Calculated properties

## CrFeNi3 (C2/m)
DFT (r2SCAN) results
plasma frequency ω_p: 2.46 eV
RMS Fermi velocity: 1.76 ×10⁵ m/s
figure of merit ρ_0λ: 16.8 ×10⁻¹⁶ Ω m²
plasma frequency along the direction where it is lowest: 1.46 eV
max. plasma freq.: 2.87 eV
resistivity–mean free path product along the best axis: 12.1 ×10⁻¹⁶ Ω m²

## VMoB2 (Pmc21)
DFT (r2SCAN) results
plasma frequency ω_p: 5.07 eV
RMS Fermi velocity: 4.35 ×10⁵ m/s
figure of merit ρ_0λ: 9.45 ×10⁻¹⁶ Ω m²
plasma frequency along the direction where it is lowest: 4.66 eV
max. plasma freq.: 5.72 eV
resistivity–mean free path product along the best axis: 7.85 ×10⁻¹⁶ Ω m²

## Ir2ZrGa (I4/mmm)
DFT (r2SCAN) results
plasma frequency ω_p: 5.46 eV
RMS Fermi velocity: 8.81 ×10⁵ m/s
figure of merit ρ_0λ: 14.8 ×10⁻¹⁶ Ω m²
plasma frequency along the direction where it is lowest: 2.43 eV
max. plasma freq.: 8.82 eV
resistivity–mean free path product along the best axis: 5.84 ×10⁻¹⁶ Ω m²

## ScZrP (Pnma)
DFT (r2SCAN) results
plasma frequency ω_p: 2.03 eV
RMS Fermi velocity: 2.17 ×10⁵ m/s
figure of merit ρ_0λ: 29.0 ×10⁻¹⁶ Ω m²
plasma frequency along the direction where it is lowest: 2.00 eV
max. plasma freq.: 2.04 eV
resistivity–mean free path product along the best axis: 27.7 ×10⁻¹⁶ Ω m²

## Fe4Rh5Pd2 (C2/m)
DFT (r2SCAN) results
plasma frequency ω_p: 4.51 eV
RMS Fermi velocity: 4.20 ×10⁵ m/s
figure of merit ρ_0λ: 13.8 ×10⁻¹⁶ Ω m²
plasma frequency along the direction where it is lowest: 4.31 eV
max. plasma freq.: 4.67 eV
resistivity–mean free path product along the best axis: 12.8 ×10⁻¹⁶ Ω m²

## WRh3 (P63/mmc)
DFT (r2SCAN) results
plasma frequency ω_p: 4.53 eV
RMS Fermi velocity: 3.80 ×10⁵ m/s
figure of merit ρ_0λ: 10.2 ×10⁻¹⁶ Ω m²
plasma frequency along the direction where it is lowest: 4.32 eV
max. plasma freq.: 4.92 eV
resistivity–mean free path product along the best axis: 8.27 ×10⁻¹⁶ Ω m²

## PtIn2Bi2Se2 (C2/m)
r2SCAN+rVV10 results
plasma frequency ω_p: 3.25 eV
RMS Fermi velocity: 5.59 ×10⁵ m/s
figure of merit ρ_0λ: 27.7 ×10⁻¹⁶ Ω m²
plasma frequency along the direction where it is lowest: 2.23 eV
max. plasma freq.: 4.11 eV
resistivity–mean free path product along the best axis: 18.8 ×10⁻¹⁶ Ω m²

## Sc3TiCo8 (R3m)
DFT (r2SCAN) results
plasma frequency ω_p: 3.18 eV
RMS Fermi velocity: 2.26 ×10⁵ m/s
figure of merit ρ_0λ: 13.2 ×10⁻¹⁶ Ω m²
plasma frequency along the direction where it is lowest: 2.97 eV
max. plasma freq.: 3.27 eV
resistivity–mean free path product along the best axis: 12.4 ×10⁻¹⁶ Ω m²

## NiPd4Pt2 (Cmmm)
DFT (r2SCAN) results
plasma frequency ω_p: 5.78 eV
RMS Fermi velocity: 4.14 ×10⁵ m/s
figure of merit ρ_0λ: 7.18 ×10⁻¹⁶ Ω m²
plasma frequency along the direction where it is lowest: 4.13 eV
max. plasma freq.: 6.57 eV
resistivity–mean free path product along the best axis: 5.76 ×10⁻¹⁶ Ω m²

## ZrPdZn (P6_3/mmc)
DFT (r2SCAN) results
plasma frequency ω_p: 4.85 eV
RMS Fermi velocity: 4.75 ×10⁵ m/s
figure of merit ρ_0λ: 10.5 ×10⁻¹⁶ Ω m²
plasma frequency along the direction where it is lowest: 4.38 eV
max. plasma freq.: 5.67 eV
resistivity–mean free path product along the best axis: 7.93 ×10⁻¹⁶ Ω m²

## IrCu4Zn5 (P4/mmm)
DFT (r2SCAN) results
plasma frequency ω_p: 6.60 eV
RMS Fermi velocity: 9.22 ×10⁵ m/s
figure of merit ρ_0λ: 11.1 ×10⁻¹⁶ Ω m²
plasma frequency along the direction where it is lowest: 5.09 eV
max. plasma freq.: 7.24 eV
resistivity–mean free path product along the best axis: 9.29 ×10⁻¹⁶ Ω m²

## LaYPd4Al2 (P-6m2)
DFT (r2SCAN) results
plasma frequency ω_p: 4.67 eV
RMS Fermi velocity: 5.93 ×10⁵ m/s
figure of merit ρ_0λ: 14.2 ×10⁻¹⁶ Ω m²
plasma frequency along the direction where it is lowest: 3.28 eV
max. plasma freq.: 5.23 eV
resistivity–mean free path product along the best axis: 11.7 ×10⁻¹⁶ Ω m²

## YNi4Rh2 (I4/mmm)
DFT (r2SCAN) results
plasma frequency ω_p: 3.58 eV
RMS Fermi velocity: 2.90 ×10⁵ m/s
figure of merit ρ_0λ: 12.6 ×10⁻¹⁶ Ω m²
plasma frequency along the direction where it is lowest: 2.74 eV
max. plasma freq.: 4.85 eV
resistivity–mean free path product along the best axis: 8.06 ×10⁻¹⁶ Ω m²

## Ti4SiAsN2 (P-6m2)
DFT (r2SCAN) results
plasma frequency ω_p: 4.03 eV
RMS Fermi velocity: 4.31 ×10⁵ m/s
figure of merit ρ_0λ: 14.5 ×10⁻¹⁶ Ω m²
plasma frequency along the direction where it is lowest: 2.97 eV
max. plasma freq.: 4.46 eV
resistivity–mean free path product along the best axis: 11.9 ×10⁻¹⁶ Ω m²

## Rb8PaO6 (R-3)
r2SCAN+rVV10 results
plasma frequency ω_p: 1.37 eV
RMS Fermi velocity: 4.20 ×10⁵ m/s
figure of merit ρ_0λ: 109 ×10⁻¹⁶ Ω m²
plasma frequency along the direction where it is lowest: 0.05 eV
max. plasma freq.: 1.68 eV
resistivity–mean free path product along the best axis: 72.6 ×10⁻¹⁶ Ω m²

## La2NiAgZn (P21/m)
DFT (r2SCAN) results
plasma frequency ω_p: 2.85 eV
RMS Fermi velocity: 2.91 ×10⁵ m/s
figure of merit ρ_0λ: 19.1 ×10⁻¹⁶ Ω m²
plasma frequency along the direction where it is lowest: 2.19 eV
max. plasma freq.: 3.39 eV
resistivity–mean free path product along the best axis: 13.7 ×10⁻¹⁶ Ω m²